Task: estimate the ωB97M(2)//PBE0-D3(BJ) result for the gas-phase reaction InH2(NEtMe) → InH3 + MeN=CHMe (remark: not checked against measurements).
Answer: activation enthalpy at 298 K (one step) 130.7 kJ/mol

Q: What does PBEsol + Boltzmann transport with a constant mean free path give for ReAl12 [Im-3] (r2SCAN structure) (remark: the same calculation in r2SCAN missed its lab check)?
A: The apparent carrier density from the size of the mean Hall coefficient at 295 K is 0.730 ×10²² cm⁻³ and the Hall mobility at 295 K per nm of mean free path is 3.70 cm²/(V s).

Q: What does ωB97M-V//ωB97X-D3(BJ) give for the gas-phase dissociation TiCl4(PMe3)⁺ → TiCl4⁺ + PMe3 (remark: not checked against measurements)?
A: The dissociation energy at 0 K is 3.86 eV.

Task: estimate the ωB97M-V/SMD//B3LYP-D4 with no outer waters result for [Ru(CH2N4)(OH)(H2O)4]²⁺ in aqueous solution (octahedral, doublet, ligand bound by 1 ring N, protonated at ring N; ligand, in any protonation state: tetrazolate).
Answer: HOMO energy -9.719 eV, LUMO energy (may be a diffuse state) -0.939 eV, continuum solvation energy -858.4 kJ/mol and dipole moment (about the center of mass) 4.71 D

Task: estimate the HISS + transition-state theory with a kT/h prefactor result for a vacant O site near the interface of amorphous Al2O3 on bixbyite-phase In2O3(001) (7.3 Å into the bixbyite In2O3 from interface 1, total charge +1, reaction: H in the O vacancy → the vacancy + H on a nearby anion) (remark: one path at one site in one model; not checked against measurements).
Answer: log10 of the zero-point-corrected forward rate per second (at 125 °C) -11.3, log10 of the zero-point-corrected forward rate per second (at 400 °C) -1.2, log10 of the zero-point-corrected reverse rate per second (at 125 °C) 5.2 and log10 of the zero-point-corrected reverse rate per second (at 400 °C) 8.6

Task: estimate the HSE06 ΔSCF on r2SCAN geometries result for an O atom (of a hydroxyl; neighbours Zn at 1.97 Å (which has 4 O), Zn at 2.01 Å (5 O), Zn at 2.05 Å (4 O); H at 0.980 Å; 0.98 Å from the defect) at interstitial H (charge +1; as a hydroxyl; nearest metals Zn at 2.3 Å, Zn at 2.4 Å, Ga at 2.5 Å, Zn at 2.5 Å and Zn at 2.6 Å) in amorphous gallium-zinc oxide (1:2 Ga:Zn) (remark: a learned potential made the glass; without the cell's charged background, about 0.2 eV higher per unit of positive charge).
Answer: core-level O 1s binding-energy shift (relative to its element's mean in the defect-free film) 1.74 eV

Task: estimate the DFT (PBEsol) result for wurtzite AlN with Li on 16.7% of the cation sites and Ta on 16.7% of the cation sites (stress-free, one quasi-random Al32Li8Ta8N48 cell, single domain) (remark: not checked against measurements).
Answer: elastic constant C11 266 GPa, elastic constant C12 134 GPa, elastic constant C13 118 GPa, elastic constant C33 119 GPa and elastic constant C44 99 GPa

Q: What does r2SCAN+rVV10 give for an adsorbed Mo monomer on compressively strained Ru(0001) (3%, biaxial)?
A: The distance to the nearest Ru atom (at its lowest site) is 2.33 Å, the height above the clean surface's outermost atom (at its lowest site) is 1.80 Å, the Bader charge (at its lowest site) is 0.53 e, the magnitude of its Hirshfeld spin moment (at its lowest site) is 0.00 μB and the energy in the hcp hollow less that in the fcc hollow is -0.456 eV.

Q: What does transition-state theory on rev-vdW-DF2//r2SCAN+rVV10 give for the etch step (*Si)GeHCl2 + HF(g) → *SiH + GeHCl2F(g) (HF breaking the last Ge-Si back bond) on Si(111) surface with each topmost Si atom bonded to one H atom (1.15 nm² surface cell) (remark: r2SCAN+rVV10 missed its lab check on barriers)?
A: The log10 of the rate of crossing the barrier in s⁻¹ (from the gas at 1 Torr, per free site, 25 °C) is -24.7, the log10 of the rate of crossing the barrier in s⁻¹ (from the gas at 1 Torr, per free site, 250 °C) is -12.9, the log10 of the rate of crossing the barrier in s⁻¹ (from the gas at 1 Torr, per free site, 600 °C) is -6.5, the log10 of the rate constant of crossing the barrier in s⁻¹ (from the adsorbed state, 25 °C) is -19.5 and the log10 of the rate constant of crossing the barrier in s⁻¹ (from the adsorbed state, 250 °C) is -6.2.

Q: What does CCSD(T)//PBE0-D3(BJ) give for the gas-phase reaction SbH3 + H2O → SbH2(OH) + H2 (remark: not checked against measurements)?
A: The reaction enthalpy at 298 K is 20.4 kJ/mol.

Task: estimate the r2SCAN+rVV10 result for HfO2 (Pca2₁) doped with Ce at 12.5% of the cation sublattice ((001) epitaxial film, +2% biaxial strain, alloy modeled by one Hf28Ce4O64 SQS).
Answer: effective coordination number of Ce 6.7, mean bond length of Ce 2.283 Å, effective coordination number of Hf 6.6, mean bond length of Hf 2.146 Å, effective coordination number of O 3.3 and mean bond length of O 2.158 Å

Task: estimate the LAK on r2SCAN geometries result for an O atom (bonded to 1 In, 1 Ga and 2 Zn; to 1 In, 1 Ga and 1 Zn without the defect; 3.73 Å from the defect) at an O vacancy holding one H (charge -1; as H on metal; the missing O was bonded to 1 In, 1 Ga and 1 Zn; nearest metals In at 1.8 Å, Zn at 1.9 Å, Ga at 2.1 Å, In at 2.7 Å and In at 3.5 Å) in amorphous InGaZnO4 (remark: such values missed their lab check; a learned potential made the glass; it may ionize in a larger cell; metals trap two of the electrons, and in HSE06 such forms are almost never as stable as charge +1).
Answer: quadrupole coupling C_Q of ¹⁷O -1.96 MHz

Task: estimate the PBEsol on r2SCAN geometries result for an added K atom in a-Si3N4 (Fermi energy at midgap) (remark: not checked against measurements; a learned potential made the glass; the guest binds to a flaw of the glass in some cells).
Answer: most stable charge state 1 e

Q: What does r2SCAN-D4//ωB97X-D3(BJ) give for the gas-phase electron–SiHClI collision process yielding the SiHI⁺ fragment ion, a neutral Cl atom and 2 free electrons (remark: not checked against measurements)?
A: The thermochemical threshold energy at 0 K is 12.16 eV.

Task: estimate the r2SCAN+rVV10 result for HfO2 (Pbcn, SG 60) with titanium at 37.5% of cation sites (relaxed lattice parameters and positions (zero stress), one Hf20Ti12O64 SQS, no configurational averaging).
Answer: volume per cation site 34.16 Å³

Task: estimate the PBEsol ΔSCF on r2SCAN+rVV10 geometries result for a Se atom (bonded to Si and 2 Ni of the surface) of reacted H2Se (split into Se (on Ni and Si) and 2 × H (on Si)) on clean NiSi(010) surface (indexed in Pnma with b as the shortest axis) (surface coverage 0.89 nm⁻²) (remark: its lab check passed, but had no case like this; the thin slab distorts; the surface is metastable, as it has a lower form; its calibration, in a metal, may not carry over; other products may be lower).
Answer: core-level Se 3d5/2 binding energy (from the Fermi level, calibrated to one measured line) 53.63 eV

Q: What does r2SCAN meta-GGA give for molecular O2 at an interstitial site in a-In-Ga-O (In:Ga atomic ratio 1:1) (site adjoining a void, optimized at q = 0 to O2 of spin multiplicity 3, one O with no M–O bond, the other with a 2.44 Å bond to In, εF at the CBM, chemical potential set by O2 gas) (remark: a learned potential made the glass; not checked against measurements, and a related check on crystals missed; without dispersion; one site in one model)?
A: The formation energy (charge 0) is 0.80 eV, the formation energy (charge -1) is -0.01 eV and the formation energy (charge -2) is -0.44 eV.

Q: What does r2SCAN meta-GGA give for N bound to the Al vacancy in Ru2Al3 [I4/mmm] (energetically most favorable Al site, N adjacent to 1 Al and 4 Ru)?
A: The shortest N-Al distance is 1.97 Å, the shortest N-Ru distance is 2.05 Å and the distance of N from the nearest ideal Al site (a vacated one) is 1.07 Å.

Task: estimate the ωB97M-V//ωB97X-D3(BJ) result for the WF4(OH) + F⁺ + 2e⁻ channel in the electron ionization of gas-phase WF5(OH) (remark: not checked against measurements).
Answer: thermochemical threshold energy at 0 K 22.11 eV

Q: What does RPA+rSE@PBEsol//r2SCAN+rVV10 give for ZrCl4 adsorbed on α-cristobalite SiO2(101) with 4.9 single silanols per nm² (coverage 0.61 per nm², intact) (remark: not checked against measurements)?
A: The adsorption energy (negative if bound) is -1.10 eV.

Q: What does RPBE//rev-vdW-DF2 give for the reaction Mo(N(CH3)2)2* + O* → Mo(CH3NCH2)(N(CH3)2)* + OH* on Mo(110)?
A: The activation barrier from the separately adsorbed reactants is 1.73 eV.

Q: What does scalar-relativistic ωB97M-V give for a single gas-phase pair of neutral Xe and Lu atoms (b = 0 trajectory on the lowest electronic state found, as a function of relative translational energy) (remark: not checked against measurements)?
A: The distance of closest approach (at 1 eV) is 2.683 Å, the distance of closest approach (at 3 eV) is 2.339 Å, the distance of closest approach (at 10 eV) is 1.968 Å, the distance of closest approach (at 30 eV) is 1.634 Å, the distance of closest approach (at 100 eV) is 1.287 Å and the distance of closest approach (at 300 eV) is 1.002 Å.

Q: What does HSE06 hybrid DFT give for a N–vacancy defect pair (N_O–V_O) in m-hafnium oxide (charge 0, spin 1/2, on the O site with 4 Hf at a mean 2.20 Å and the O site with 3 Hf at a mean 2.08 Å, about C1 symmetry, nucleus: Hf with 6 O at 2.03 to 2.23 Å, with the most spin) (remark: hardly checked against measurements for such a metal; the orbital term is left out, and may be large; the isotropic part lacks core polarization)?
A: The isotropic ¹⁷⁷Hf hyperfine coupling a is 177 MHz and the axial ¹⁷⁷Hf hyperfine coupling b (A∥ = a + 2b) is 13.5 MHz.

Q: What does ωB97M-V//ωB97X-D3(BJ) give for gaseous TaCl(OMe)⁻ (anion of: chloro(methoxo)tantalum) (remark: a ground state's spin is unsure)?
A: The ground-state spin multiplicity is 3.

Q: What does ωB97M(2)//PBE0-D3(BJ) give for the gas-phase reaction HfCp2F2 → HfCp2F + F (remark: not checked against measurements)?
A: The bond dissociation enthalpy at 298 K is 601.9 kJ/mol.

Q: What does DFT (PBEsol) give for the surface step with line direction [1-10] on the (110) plane of nickel monoaluminide [Pm-3m] (vicinal (5 5 -1), terrace width = 14.3 Å, step height = 1 layer, unreconstructed, minimum-energy edge termination (PBEsol, midpoint μ), CN_min = 7 (Al), Al excess vs bulk + terraces = 0.5 atoms/period, site: Al with CN = 7, r_cut = 2.98 Å)?
A: The outward displacement from the bulk site (normal to the vicinal surface) is -0.11 Å and the mean change in its bond lengths from the bulk is -1.4 %.

Q: What does rev-vdW-DF2 give for the SiBr3I adsorbate on (021)-oriented C49 TiSi2 terminated by its Si plane (lattice constants a < c < b) (remark: this method missed its lab check on binding energies)?
A: The harmonic free energy of adsorption at 10 Pa (200 °C) is 0.68 eV, the harmonic free energy of adsorption at 10 Pa (300 °C) is 0.93 eV and the harmonic free energy of adsorption at 10 Pa (400 °C) is 1.19 eV.

Q: What does rev-vdW-DF2 give for the reaction CHCHCHCC* → CHCHCC* + CH* on Cu(111)?
A: The C-C distance in the transition state (breaking bond) is 2.25 Å, the magnitude of the transition state's imaginary frequency (rigid slab) is 169 cm-1, the net Bader charge on the adsorbate in the transition state is -1.17 e and the zero-point correction to the forward barrier is -0.07 eV.

Task: estimate the ωB97X-D3(BJ) result for gaseous Bi(NMe2)3⁻ (doublet, anion of: tris(dimethylamido)bismuth).
Answer: shortest Bi-N distance (center to ligand) 2.179 Å, longest Bi-N distance (center to ligand) 2.338 Å, smallest N-Bi-N angle 83 degrees and largest N-Bi-N angle 156 degrees

Task: estimate the ωB97X-D3(BJ) result for gaseous CrO (name: chromium monoxide).
Answer: Hirshfeld charge on the Cr atom 0.45 e, Hirshfeld charge on the O atom -0.45 e, Hirshfeld spin population on the Cr atom 4.17 and Hirshfeld spin population on the O atom -0.17

Q: What does r2SCAN-D4//ωB97X-D3(BJ) give for the dissociative attachment process e + Si(O)HBr → Br⁻ + Si(O)H in the gas phase (remark: not checked against measurements)?
A: The thermochemical threshold energy at 0 K is 0.40 eV.

Q: What does B3LYP-D4/C-PCM give for the first transition state in the aqueous cleavage of the Si-Si bond of SiH2(OH)-SiH2CH3 (a cluster model of carbon-doped silicon) by OH⁻ (3 further explicit waters, etchant at 1 mol/L, associative path; at this point: Si-O forms)?
A: The Si-Si distance (bond to the leaving group) is 2.343 Å, the magnitude of the imaginary frequency is 62 cm-1, the Si-O distance (forming bond) is 2.586 Å and the angle between the forming bond and the bond to the leaving group is 76 degrees.